Computed values

Compound	System	Functional	Remark	Binding energy of 2 H atoms relative to separate interstitials 5.5 Å into amorphous La2O3 (positive if bound), Fermi level at the amorphous La2O3 conduction-band edge [eV]
an O vacancy with added 2 H near the interface of amorphous La2O3 on amorphous SiO2	1.8 Å into the amorphous La2O3 from interface 1	HSE06	one site in one model; not checked against measurements	-0.57